{"compound": "Fe3Co4Ge2", "space_group": "P-3m1", "system": "dilute Bi solute", "method": "r2SCAN meta-GGA", "heat of solution of Bi [eV]": 2.77, "heat of solution of Bi at saturation [eV]": 2.77, "change of volume by one atom of Bi [Å³]": 11.4}